[r2SCAN] amorphous indium gallium oxide with an atomic In:Ga ratio of 2:1, In atom (bonded to 5 O; 3.65 Å from the defect) at an O vacancy (charge 0; the missing O was bonded to 2 In and 1 Ga; nearest metals In at 1.7 Å, Ga at 1.9 Å, In at 2.4 Å, In at 3.4 Å and In at 3.4 Å) (remark: such values missed their lab check, which had only other elements; a learned potential made the glass; it may ionize in a larger cell): C_Q (e²qQ/h) of ¹¹⁵In = -169 MHz, EFG tensor asymmetry = 0.44
[LAK on r2SCAN geometries] amorphous In-Zn oxide (In:Zn = 5:1), In atom (bonded to 6 O; 3.91 Å from the defect) at an O vacancy with one H 3.4 Å away (charge -1; as H on metal; the missing O was bonded to 3 In and 1 Zn; the metals nearest to the vacant site are In at 1.7 Å, In at 2.0 Å, In at 2.4 Å, In at 2.5 Å and Zn at 3.7 Å) (remark: such values missed their lab check, which had only other elements; a learned potential made the glass; the structure isn't a minimum in HSE06; it may ionize in a larger cell; metals trap two of the electrons, and in HSE06 such forms are almost never as stable as charge +1): C_Q (e²qQ/h) of ¹¹⁵In = 330 MHz